Computed values

Q: What does PBEsol give for the (100) facet of InV2 (#139) (7.9 Å film)?
A: The surface energy per unit area is 2.33 J m⁻².